Formula  Space group  Method  Remark  Enthalpy of mixing ΔH_mix from the Immm end members Cs3AgF4 and Rb3AgF4 [meV/atom]
Cs2RbAgF4  Immm  DFT (PBEsol)  doubtful: the cell and its end members may not have kept one structure  15.04